1. oxygen vacancy in 2:3:1 amorphous In-Ga-Zn oxide (In:Ga:Zn cation ratio), 32 sampled sites that can trap electrons, Fermi level at the conduction band minimum: HSE06 hybrid DFT (remark: a learned potential made the glass; not checked against measurements) site fraction with stable q = +2 56 %, site fraction with stable q = 0 44 %
2. gaseous AlH, name: aluminium monohydride: PBE0-D3(BJ)//ωB97X-D3(BJ) (remark: not checked against measurements; more diffuse functions might bind the anion more) EA_adiab 0.33 eV, anion vertical detachment energy 0.32 eV
3. reaction WSCl2(g) + e⁻ → WSCl⁺(g) + Cl(g) + 2e⁻: PBE0-D3(BJ)//ωB97X-D3(BJ) (remark: not checked against measurements; a ground state's spin is unsure) 0 K thermochemical threshold energy 12.81 eV
4. gallium(III) nitride (GaN), Rh at an interstitial site (Rh_i), net spin 1 μB at charge +2 and 2 μB at charge +1: HISS (remark: this method missed its lab check) ε(2+/+) − Ev 1.73 eV, Ec − ε(2+/+) 2.33 eV
5. amorphous ZrF4, reaction Zr(acac)* + 3 F* → Zr vacancy + ZrF3(acac)(g) at a top Zr atom (originally bonded to 6 F), 1.39 nm² cell: r2SCAN+rVV10 (remark: not checked against measurements; one site of one small amorphous model) energy change on desorption of the etch product 3.47 eV
6. an adatom of W on free-standing monolayer h-BN: rev-vdW-DF2 favoured charge state q for EF in the middle of the gap 0.00 e
7. gaseous MnMe(CO)3, name: tricarbonyl(methyl)manganese: r2SCAN-D4//ωB97X-D3(BJ) (remark: not checked against measurements; the double hybrid and the other functionals disagree) anion vertical detachment energy 2.21 eV
8. MoSi2-type Zr2Pd (I4/mmm), r2SCAN structure: HSE06 + Boltzmann transport with a constant mean free path (remark: not checked against measurements) orbital contribution to the transverse MR ratio (3-axis avg., B·λ = 100 T·nm) 0.56 %, orbital contribution to the transverse MR ratio (3-axis avg., B·λ = 1000 T·nm) 24 %, longitudinal orbital magnetoresistance Δρ/ρ at Bℓ = 100 T nm, averaged over three axes 0.29 %, longitudinal orbital magnetoresistance Δρ/ρ at Bℓ = 1000 T nm, averaged over three axes 12 %
9. isolated neutral Mo–Bi atom pair, lowest electronic state found, positive if the Bi end is positive: scalar-relativistic r2SCAN dipole moment at R = 0.9 Å 0.13 D, dipole moment at R = 1 Å 0.03 D, dipole moment at R = 1.1 Å -0.04 D, dipole moment at R = 1.2 Å 0.03 D, dipole moment at R = 1.3 Å 0.00 D, dipole moment at R = 1.4 Å -0.11 D
10. rutile TiO2 with 2 Al for Ti and 1 O vacancy in 8 formula units, lowest arrangement found, (001) film clamped to the lattice of RuO2, space group Cm: HSE06 on r2SCAN+rVV10 geometries (remark: not checked against measurements) calculated energy band gap 3.85 eV
11. m-hafnium dioxide, native O interstitial (O_i), charge -1, spin 1/2, about C1 symmetry, nucleus: Hf with 8 O at 2.05 to 2.37 Å, 2.35 Å from the atom with the most spin: HSE06 hybrid DFT (remark: this charge is never the stable one) atomic spin population (Voronoi partitioning) -0.004 electrons, d contribution to the site's PAW-sphere spin magnetisation -0.004 electrons
12. zinc(II) oxide (ZnO), substitutional F on the O site neighboring substitutional Cu on the Zn site (F_O–Cu_Zn), charge +1, Cs symmetry, local vibrational mode: the 2nd highest of 2, in a phonon gap: RPBE at r2SCAN's lattice (remark: its lab check passed, but had no case like this) harmonic vibrational frequency 295 cm^-1
13. single Mo atom adsorbed on Cu(111) at a biaxial strain of −3%: r2SCAN+rVV10 d(ad–Cu), shortest, most stable site 2.55 angstrom, vertical distance above the outermost atom of the clean surface, at the minimum-energy site 2.10 angstrom, Bader charge at the preferred adsorption site 0.44 e, adatom spin moment magnitude (Hirshfeld) at the preferred adsorption site 4.26 Bohr magnetons
14. pair of neighboring Te vacancies in the same atomic plane of a freestanding GaTe monolayer: r2SCAN+rVV10 with spin–orbit coupling (remark: the same atoms are lower as another defect; such values missed their lab check) ε(2+/+) − Ev -0.42 eV, Ec − ε(2+/+) 2.13 eV, CTL (+2/+1) w.r.t. vacuum -5.82 eV
15. indium(III) nitride (InN) (P63mc), Ga replacing In at the I1 fault, (0001) plane,, charge 0: r2SCAN meta-GGA (remark: not checked against measurements) segregation energy at the site closest to the fault plane (negative = bound) 0.017 eV, segregation energy at the lowest-energy site near the fault (negative = bound) 0.000 eV, change in fault energy per 1% of sites, estimated for a dilute random solid solution -0.2 mJ/m²
16. SiClN(CH3)2* -> SiN(CH3)2* + Cl* on IrSi(011) with Si termination, in the b < a < c setting: harmonic transition-state theory on r2SCAN+rVV10//rev-vdW-DF2 (remark: the same calculation in rev-vdW-DF2 missed its lab check on barriers) log10 of the forward rate constant in s⁻¹ at 200 °C 4.0, log10 of the forward rate constant in s⁻¹ at 300 °C 5.5, log10 of the forward rate constant in s⁻¹ at 400 °C 6.6, log10 of the backward rate constant in site⁻¹ s⁻¹ at 300 °C and unit coverages 8.7
17. gas-phase WOCl4···Al(C2H5)3 adduct formed prior to ligand exchange to WO(C2H5)Cl3 and Al(C2H5)2Cl, singlet: ωB97M-V//ωB97X-D3(BJ) (remark: not checked against measurements) enthalpy minus the summed enthalpies of the isolated reactants, all at 298 K -46.5 kJ/mol
18. amorphous ternary oxide containing gallium and zinc in a mole ratio of 1 to 5, Ga atom (neighbours O at 1.80, 1.84, 1.87 and 1.90 Å; nearest metal Zn at 2.69 Å; 2.67 Å from the defect) at an O vacancy holding two H (charge +1; as two H on metals; the missing O was bonded to 2 Ga and 1 Zn; nearest metals Ga at 1.7 Å, Zn at 1.8 Å, Ga at 2.9 Å, Zn at 3.5 Å and Zn at 3.5 Å): LAK on r2SCAN geometries (remark: a learned potential made the glass; this form is never the stable one in HSE06) l = 0 component of the spin population in the atom's PAW augmentation sphere -0.002 electrons, l = 1 projected spin population in the atom's PAW augmentation sphere -0.003 electrons, net spin of d character in the atom's projector augmented-wave sphere 0.001 electrons
19. surface reaction Mo(acac)2(ads) + H(ads) → Mo(acac)(ads) + Hacac(ads) on Mo(321), Hacac: acetylacetone (enol), acac: acetylacetonate: r2SCAN+rVV10//rev-vdW-DF2 (remark: this method puts whole depositions too far uphill) reaction energy at infinite separation of the adsorbed species 0.45 eV
20. gas-phase ligand exchange InCp + Al(CH3)3 → In(CH3) + Al(CH3)2Cp: r2SCAN-D4//ωB97X-D3(BJ) (remark: not checked against measurements; the saddle lies below the separated products; a lower saddle may exist) activation enthalpy at 298 K relative to the separated reactants on the singlet surface 92.3 kJ/mol
21. platinum (Pt) (Fm-3m), Pd replacing Pt at the coherent twin interface with (111) twin plane: PBEsol on r2SCAN geometries (remark: not checked against measurements) segregation energy at the site closest to the fault plane (negative = bound) -0.001 eV, segregation energy at the lowest-energy site near the fault (negative = bound) -0.009 eV
22. bare W(110), reaction [C2H3O2]* + HfCl4 → Cl* + [C2H3O2]HfCl3* at a full inhibitor layer of acetic acid (bound by AcOH → C2H3O2* + ½ H2; 7.4 per nm²), 1.48 nm² cell: rev-vdW-DF2//r2SCAN+rVV10 (remark: not checked against measurements; a chelated product may be lower) adsorbed-product state energy with respect to the isolated reactants -0.96 eV
23. free-standing fluorite (Fm-3m) CeO2(110) slab with 9 cation layers, bare: r2SCAN+rVV10 (remark: not checked against measurements) average metal–oxygen bond distance for surface O bonded to 3 cations 2.31 angstrom, mean Bader charge qB of μ_3-O at the surface -1.16 e
24. the gas-phase reaction Ni(dmamp)2 + NH3 → Ni(NH2)(dmamp) + Hdmamp, dmamp: 1-dimethylamino-2-methyl-2-propoxo: ωB97M-V//PBE0-D3(BJ) (remark: not checked against measurements; the saddle lies below the separated products; a ground state's spin is unsure; spin-contaminated; the products need a change of spin; the barrier from the reactants' complex may be much higher) enthalpy of activation at 298 K (one step, relative to separated reactants) 78.2 kJ/mol, Gibbs free energy of activation at 298 K and 1 bar (one step, relative to separated reactants) 122 kJ/mol, Gibbs free energy of activation at 500 K and 1 bar (one step, relative to separated reactants) 152 kJ/mol, Gibbs free energy of activation at 700 K and 1 bar (one step, relative to separated reactants) 182 kJ/mol